First-principles data

compound & symmetry & system & method & result \\
\hline
tetragonal La$_2$CuIrAs$_2$O$_2$ & P$\bar{4}$m2 & (001)-plane biaxial strain: -4.5% & DFT (r2SCAN) & density of states within about 0.2 eV of the Fermi energy 0.486 states/eV per atom; E$_{strain}$ 34.02 meV/atom; mean in-plane normal stress in the tension-positive convention -6.221 GPa \\
rhombohedral SnNS$_3$ & R$\bar{3}$ & - & r²SCAN-L & density of states within about 0.2 eV of the Fermi energy 0.265 states/eV per atom \\